compound, symmetry, system, functional, remark, result
Rh(cyclo[CCH2CH2CHCHCH2CH2CH]) adsorbed on Rh(211) precovered with 15.0 O per nm², -, 1.07 nm² cell, rev-vdW-DF2, the surface itself rearranges; the search may have missed a lower arrangement of the layer, Bader charge on the adsorbate (net) 0.87 e; ΔΦ_ads -1.74 eV; ω_max of the adsorbate (harmonic) 3035 cm^-1
"bare, unpassivated (-111) surface of the monoclinic polymorph of HfO2", -, "N atom (bonded to 2 C and Si, and to Hf of the surface; one of 2 alike) of intact adsorbed SiH(NMe2)3, 0.76 nm⁻² coverage", r2SCAN ΔSCF on r2SCAN+rVV10 geometries, not checked against measurements, "shift in nitrogen 1s binding energy from that of nitrogen bonded to 2 C and Si in tris(dimethylamino)silane vapour 0.18 eV; initial-state N 1s CLS (ref.: N bonded to 2 C and Si in gas-phase TDMAS, SiH(NMe2)3) 1.62 eV; final-state contribution to the N 1s core-level shift vs. N bonded to 2 C and Si in gas-phase SiH(NMe2)3 -1.44 eV"
regular Si-O bond near the interface of SiO2 on Si(001), -, "0.5 Å into the Si from interface 1, total charge 0, reaction: Si-O + H2 → Si-H + H-O", RPBE, one path at one site in one model; not checked against measurements, "forward energy barrier 1.96 eV; back-reaction barrier, Eb,rev 0.99 eV; reaction energy ΔEr (EFS − EIS) 0.98 eV"
amorphous In-Ga-Zn oxide (In:Ga:Zn = 1:3:6), -, "13 non-hydroxyl O atoms (those within 4 Å of the defect) at interstitial H (charge +1; as a hydroxyl; nearest metals Ga at 2.5 Å, Zn at 2.6 Å, In at 3.0 Å, Zn at 3.0 Å and Zn at 3.1 Å)", r²SCAN, "not checked against measurements; a learned potential made the glass; without the cell's charged background, about 0.2 eV higher per unit of positive charge", mean initial-state ΔEB(O 1s) relative to the same atoms with no defect 0.14 eV
formation of RhH2Cl(PF3)3 from RhH(PF3)3 and HCl by gas-phase oxidative addition, -, -, PBE0-D3(BJ)//ωB97X-D3(BJ), the same calculation in ωB97M-V missed its lab check on transition metals' reaction enthalpies, enthalpy of reaction at 298 K -60.5 kJ/mol
HfZrO4, Pc, "vacancy of O next to a vacancy of O, on the O site with 2 Hf + 2 Zr neighbours at a mean 2.19 Å and the O site with 2 Hf + 2 Zr neighbours at a mean 2.19 Å, net spin 0 μB at charge 0 and 1 μB at charge -1, in a metastable form at charge 0", HSE06, one charge is never the lowest (negative U), ΔQ in the one-dimensional configuration coordinate diagram (0/-1) 1.93 amu^½ Å; maximum atomic displacement between charge states 0 and -1 0.11 Å
cubic diamond (carbon), -, "substitutional selenium dopant, q = +1, S = 1/2, approximate Cs symmetry", PBEsol on HSE06 geometries, -, total net spin on carbon atoms 0.77 electrons; total net spin on selenium atoms 0.23 electrons
(101) facet of SiO2 in the α-cristobalite phase capped with 4.9 NH2 per nm², -, "surface Si atom (bonded to 3 O, and to O of the adsorbate; 1.5 Å below the adsorbate-free surface's top heavy atom) beside reacted atomic O (turned into H2NO (with NH2 from the slab, on Si)), 0.61 nm⁻² coverage", r2SCAN ΔSCF on r2SCAN+rVV10 geometries, "its lab check passed, but had no case like this; one of several forms of this termination; the surface is metastable, as it has a lower form; other products may be lower", "Si 2p3/2 BE (vs. E_vac of the adsorbate-free surface, one-point calibration to experiment) 107.03 eV; Si 2p3/2 binding energy shift relative to the substrate peak 0.01 eV; ΔBE_initial(Si 2p3/2) vs. substrate peak -0.03 eV; Si 2p3/2 XPS shift due to final-state effects, measured from the substrate's own peak 0.04 eV"
diffusion of rhenium along the Σ5 (210)[001] symmetrical tilt grain boundary in body-centered cubic molybdenum, -, -, RPBE, the same calculation in r2SCAN missed its lab check; may depend on the cell's width, ΔE(Re_Mo–V_Mo) vs. the lowest-energy Re configuration there 0.47 eV
layered hexagonal (held flat) Al0.75Sc0.25N with O on 6.25% of anion sites and compensating vacancies on 2.08% of cation sites, -, "εxx = εyy = +3% referred to the wurtzite phase's (0001) plane, one SQS realization, Al35Sc12N45O3", r²SCAN, not checked against measurements, "energy difference from the wurtzite film, E − E_film(wurtzite) 118.8 meV per formula unit"
orthorhombic Si2CN4 (silicon carbodiimide nitride), Aea2, substitutional titanium impurity at the carbon site, r²SCAN, -, "nearest-neighbour Ti–N distance, charge state +2 1.78 Å; off-centre displacement of the Ti atom at charge +2 2.04 Å; nearest-neighbour Ti–N distance, charge state +1 1.73 Å; off-centre displacement of the Ti atom at charge +1 1.85 Å; nearest-neighbour Ti–N distance, charge state 0 1.74 Å; off-centre displacement of the Ti atom at charge 0 1.14 Å"
unfunctionalized (0001) face of hexagonal La2O3, -, "C atom (in C4F3; bonded to F and C, and to O of the surface; C-F 1.33 Å, C-C 1.46 Å, C-surface O 1.21 Å) of reacted hexafluorobutadiene (split into 3 × F (on La) and C4F3 (on La and O)), 0.83 nm⁻² coverage", HSE06 ΔSCF on r2SCAN+rVV10 geometries, "not checked against measurements; other products may be lower; a little less sure, as it converged slowly", C 1s binding energy shift relative to C bonded to 2 F and C in gas-phase C4F6 -1.44 eV